DFT results

rhombohedral S3SeZn4 (R3m) | G0W0 from HSE06 | minimum direct G0W0 band gap (HSE06 starting point) 3.37 eV | difference between the lowest direct and fundamental band gaps (E_dir − Eg) from G₀W₀ on top of HSE06 0.00 eV
orthorhombic Sc5Si2Te2 (Cmce), spin-restricted | r2SCAN | atomic volume 21 Å^3/atom